First-principles data

Within ωB97M(2)//PBE0-D3(BJ), the gas-phase reaction Zn(C2H5)F → ZnHF + C2H4 (remark: not checked against measurements) is found to have a reaction enthalpy at 298 K of 108.7 kJ/mol.
the gas-phase reaction Zn(C2H5)F → Zn(C2H5) + F was studied in r2SCAN+rVV10//PBE0-D3(BJ) (remark: not checked against measurements), where its reaction enthalpy at 298 K equals 532.4 kJ/mol.
Within ωB97M-V//PBE0-D3(BJ), the gas-phase reaction TaCl4(OiPr) → TaCl4(OH) + propene (remark: not checked against measurements) is found to have a reaction enthalpy at 298 K of 90.1 kJ/mol, a Gibbs energy of reaction at 298 K and 1 bar of 37 kJ/mol, a Gibbs energy of reaction at 500 K and 1 bar of -1 kJ/mol and a Gibbs energy of reaction at 700 K and 1 bar of -40 kJ/mol.
the gas-phase ligand exchange TaF5 + AlH(CH3)2 → TaHF4 + Al(CH3)2F was studied in PBE0-D3(BJ)//ωB97X-D3(BJ) (remark: not checked against measurements), where its reaction enthalpy at 298 K equals -23.3 kJ/mol.
Within r2SCAN-D4//ωB97X-D3(BJ), the abstraction RuCl4(g) + H(g) → RuCl3(g) + HCl(g) (remark: the same calculation in ωB97M-V missed its lab check on transition metals' reaction enthalpies; a ground state's spin is unsure) is found to have a reaction enthalpy at 298 K of -174.7 kJ/mol.
the gas-phase reaction Ti(NHtBu)(NMe2)3 → Ti(NH2)(NMe2)3 + Me2C=CH2 was studied in ωB97M-V//PBE0-D3(BJ) (remark: not checked against measurements), where its reaction enthalpy at 298 K equals 69.4 kJ/mol, its Gibbs energy of reaction at 298 K and 1 bar equals 9 kJ/mol, its Gibbs energy of reaction at 500 K and 1 bar equals -33 kJ/mol and its Gibbs energy of reaction at 700 K and 1 bar equals -76 kJ/mol.
the gas-phase reaction Rh(CH2CHCH2)3 → RhH(CH2CHCH2)2 + CH2CCH2 was studied in CCSD(T)//PBE0-D3(BJ) (remark: not checked against measurements), where its reaction enthalpy at 298 K equals 192.8 kJ/mol.
the gas-phase reaction SiBr4 + H2S → SiBr3(SH) + HBr was studied in r2SCAN-D4//PBE0-D3(BJ) (remark: not checked against measurements), where its reaction enthalpy at 298 K equals 24.3 kJ/mol.
the gas-phase abstraction Ir(acac)(CO)2 + NH2 → Ir(CH3C(O)CHC(CH2)O)(CO)2 + NH3 (acac: acetylacetonate) was studied in ωB97M-V//ωB97X-D3(BJ) (remark: this method missed its lab check on transition metals' reaction enthalpies), where its reaction enthalpy at 298 K equals -52.1 kJ/mol, its Gibbs energy of reaction at 100 °C and 1 bar equals -52.3 kJ/mol, its Gibbs energy of reaction at 200 °C and 1 bar equals -52.7 kJ/mol, its Gibbs energy of reaction at 300 °C and 1 bar equals -53.2 kJ/mol and its Gibbs energy of reaction at 400 °C and 1 bar equals -53.7 kJ/mol.
the gas-phase reaction cyclo[C(CH2CH3)(SiI3)CHCHCHCH] → cyclo[C(CHCH3)CHCHCHCH] + SiHI3 was studied in rev-vdW-DF2//PBE0-D3(BJ) (remark: not checked against measurements), where its reaction enthalpy at 298 K equals 105.8 kJ/mol.
the gas-phase reaction Sc(MeCp)3 + NH3 → Sc(MeCp)2(NH2) + MeCpH was studied in CCSD(T)//PBE0-D3(BJ) (remark: not checked against measurements), where its reaction enthalpy at 298 K equals 14.3 kJ/mol.
Within PW6B95-D3(BJ)//ωB97X-D3(BJ), the bimolecular gas-phase insertion step SiH2 + NbI5 → Nb(SiH2I)I4 (remark: the same calculation in ωB97M-V missed its lab check on transition metals' reaction enthalpies; the bond is only partly broken in the product) is found to have a reaction enthalpy at 298 K of -255.7 kJ/mol.